Calculated properties

formula & symmetry & method & speed of sound (shear waves, polycrystal) [km/s] & Debye temperature from elastic wave velocities [K] \\
\hline
Al2Si2S5O & Cm & Hartree-Fock & 4.593 & 577.5 \\
Hf2Nb2TaTi3C8 & P1 & MACE-MPA-0 (machine-learned potential) & 4.743 & 697.8 \\
HfSn2GeO8 & Immm & PBEsol & 3.563 & 523.6 \\
Zr2Ti2CuAg & P4mm & PBEsol & 2.495 & 320.1 \\
TaNb3Ni12 & Immm & MACE-MPA-0 (machine-learned potential) & 3.280 & 469.5 \\
CsRbAg6S4 & C2/m & PBEsol & 1.266 & 136.1 \\
BaCaMg2P2H2 & Imma & PET-OMat-S (machine-learned potential) & 2.745 & 333.9 \\
Ga6As5Sb & Cm & MACE-MPA-0 (machine-learned potential) & 2.094 & 238.9 \\
Sb3AsN4O4 & P1 & r2SCAN & 1.804 & 225.8 \\
K3NbO2SeS & Cm & PBEsol & 1.782 & 195.0 \\
Yb3AgHg2Ge3 & Amm2 & r2SCAN & 1.914 & 227.4 \\
K4Ag2Au2SeS3 & Imm2 & r2SCAN & 1.944 & 218.6 \\
Fe12GaSn & P2/m & PET-OMat-S (machine-learned potential) & 2.827 & 406.9 \\
MoW3Pt8 & C2/m & PET-OMAD-S (machine-learned potential) & 2.571 & 347.2 \\
Rb4ZnCdPbSn & Cm & r2SCAN & 1.232 & 118.6 \\
Mg2AgPd3Zn2 & Fmmm & PET-OMat-S (machine-learned potential) & 2.189 & 292.6 \\